First-principles data

| compound | space group | system | functional | remark | calculated smallest direct gap [eV] |
|---|---|---|---|---|---|
| HfSnS<sub>4</sub> | - | free-standing 2D crystal, fixed TiSnS<sub>4</sub> cell | AM05 | doubtful: the gap is so narrow that the bands may be crossed or inverted | 1.076 |
| ordered Ge<sub>0.1</sub>Si<sub>0.9</sub> | I-4 | -0.8% isotropic strain within the (001) plane | DFT (PBEsol) | - | 1.015 |